{"compound": "RbCsO2", "space_group": "C222_1", "system": "C2-type order, 75% pairs of dissimilar atoms", "method": "HSE06", "total energy with respect to the C2/c-ordered phase [meV per atom]": 0.214}